Simulation summary

[hybrid DFT (HSE06)] Co₈MoNb₂Ta (space group Cm), neutral cobalt monovacancy (site 1 of 4), simulation box of 36 atoms: electronic density of states near the Fermi level (within about 0.4 eV) = 0.496 states/eV per atom, spin polarisation in the vicinity of the Fermi level = 13.38 %
[hybrid DFT (HSE06)] AgCu4 (space group C2/m), Mn substituting for Cu, 1 in 24: electronic density of states near the Fermi level (within about 0.4 eV) = 0.222 states/eV per atom, spin polarisation in the vicinity of the Fermi level = -5.73 %, cell spin magnetic moment = 4.553 Bohr magnetons, maximum spin magnetic moment on a single atom = 4.384 Bohr magnetons
[hybrid DFT (HSE06)] Ba₃LaO₉Ta₂ (space group P3̄m1), substitutional niobium impurity at the tantalum site, 1-in-6 replacement: electronic density of states near the Fermi level (within about 0.4 eV) = 0.162 states/eV per atom
[r2SCAN+rVV10] AgNi₂Sc (space group P4/mmm), substitutional lutetium impurity at the scandium site, x_Lu = 12.5% (remark: doubtful: differences from other cells or methods may come from unequal k-meshes, smearings or other settings): electronic density of states near the Fermi level (within about 0.4 eV) = 0.388 states/eV per atom
[HISS] Sc₆SiSn₂ (space group P31m): electronic density of states near the Fermi level (within about 0.4 eV) = 0.715 states/eV per atom
[DFT (PBEsol)] PTeY₂ (space group R3m), substitutional lanthanum impurity at the yttrium site (3-fold site), 1-in-14 replacement: electronic density of states near the Fermi level (within about 0.4 eV) = 0.431 states/eV per atom
[DFT (LDA)] BIr (space group Cmcm), substitutional copper impurity at the iridium site, 1-in-16 replacement: electronic density of states near the Fermi level (within about 0.4 eV) = 0.223 states/eV per atom
[DFT (r2SCAN)] CCo₂MgRh (space group Pmmm): electronic density of states near the Fermi level (within about 0.4 eV) = 0.530 states/eV per atom, spin polarisation in the vicinity of the Fermi level = -12.97 %, maximum spin magnetic moment on a single atom = 1.270 Bohr magnetons
[DFT (r2SCAN)] GaInNSb (space group Pmn2₁): electronic density of states near the Fermi level (within about 0.4 eV) = 0.151 states/eV per atom
[TM] C₂Ta₃Zn (space group P6₃/mmc), substitutional boron impurity at the carbon site, 1-in-16 replacement: electronic density of states near the Fermi level (within about 0.4 eV) = 0.376 states/eV per atom
[DFT (PBEsol)] Ag₁₂MgSn₃ (space group P4/mmm): electronic density of states near the Fermi level (within about 0.4 eV) = 0.305 states/eV per atom
[HISS] Hg₄Ni (space group Im3̄m), neutral mercury on the nickel site, simulation box of 25 atoms: electronic density of states near the Fermi level (within about 0.4 eV) = 0.199 states/eV per atom
[DFT (r2SCAN)] CoMo₂NiSi₂ (space group R3m), substitutional zinc impurity at the silicon site (4-fold site), 1-in-8 replacement: electronic density of states near the Fermi level (within about 0.4 eV) = 1.078 states/eV per atom
[hybrid DFT (HSE06)] Ba₂Fe₃O₉Sr (space group P3̄m1): electronic density of states near the Fermi level (within about 0.4 eV) = 0.092 states/eV per atom, spin polarisation in the vicinity of the Fermi level = 95.95 %, maximum spin magnetic moment on a single atom = 3.719 Bohr magnetons, mixing enthalpy with respect to Pm3̄m BaFeO₃ and Pm3̄m SrFeO₃ = 5.444 meV atom⁻¹
[hybrid DFT (HSE06)] AgInSe₂ (space group R3̄m), substitutional cadmium impurity at the indium site, 1-in-7 replacement: electronic density of states near the Fermi level (within about 0.4 eV) = 0.291 states/eV per atom
[DFT (LDA)] Nb₂Rh₉Sc (space group P4/mmm): electronic density of states near the Fermi level (within about 0.4 eV) = 0.783 states/eV per atom
[hybrid DFT (HSE06)] AlLaPd₄ (space group Cmmm): electronic density of states near the Fermi level (within about 0.4 eV) = 0.280 states/eV per atom
[optPBE-vdW] BaCoGa₄ (space group Pmma), neutral gallium on the cobalt site, simulation box of 24 atoms: electronic density of states near the Fermi level (within about 0.4 eV) = 0.388 states/eV per atom
[DFT (r2SCAN)] Pd₅Pt₃Te₁₂ (space group Pm): electronic density of states near the Fermi level (within about 0.4 eV) = 0.370 states/eV per atom
[optB86b-vdW] O₈TiV₂W (space group Cmmm), substitutional iron impurity at the vanadium site, 1-in-4 replacement: electronic density of states near the Fermi level (within about 0.4 eV) = 0.545 states/eV per atom, spin polarisation in the vicinity of the Fermi level = 29.59 %, cell spin magnetic moment = 9.613 Bohr magnetons, maximum spin magnetic moment on a single atom = 3.620 Bohr magnetons
[DFT (PBEsol)] BCoMg (space group P4/nmm), neutral cobalt monovacancy, simulation box of 24 atoms: electronic density of states near the Fermi level (within about 0.4 eV) = 0.321 states/eV per atom
[r2SCAN+SOC] Pt2AgSe4 (space group I41/amd), Sb substituting for Pt, 1 in 8: electronic density of states near the Fermi level (within about 0.4 eV) = 0.468 states/eV per atom
[DFT (LDA)] GeLa₂Ni₂Si (space group P4mm): electronic density of states near the Fermi level (within about 0.4 eV) = 0.815 states/eV per atom
[BEEF-vdW] GaLaPt₂ (space group Pnma): electronic density of states near the Fermi level (within about 0.4 eV) = 0.523 states/eV per atom